{"compound": "InAs (F-43m) with a substitutional carbon concentration of 1.1×10²¹ cm⁻³ (6.25% of the indium sublattice)", "system": "periodically repeated neutral impurity, at the pure host's r2SCAN+rVV10 lattice constants, SOC not included", "method": "TASK on r2SCAN geometries", "remark": "not checked against measurements; its carriers are neither clearly free nor bound", "ΔE_VBM (doped minus undoped, host cores aligned) [eV]": -0.050, "unfolded weight at the valence band edge Ev [%]": 89, "carbon character of the valence band edge [%]": 0.8}
{"compound": "Ca-substituted polar orthorhombic HfO2 with Ca on 3.12% of cation sites and 1.56% of the O sites vacant to compensate it", "system": "(111) layer, +3% biaxial strain, one quasi-random Hf31CaO63 structure, lowest polarization-inversion path found with no constraint on the path, 32 formula units", "method": "PBEsol", "remark": "not checked against measurements", "transition-state energy for polarization switching, relative to the initial polar state [meV per formula unit]": 15.7}